{"formula": "Er3GaTe2", "sg": "Immm", "case": "element: Te", "xc": "r2SCAN+rVV10", "field gradient Vzz at Te [10²¹ V/m²]": -5.44, "asymmetry η of the gradient at Te": 0.42}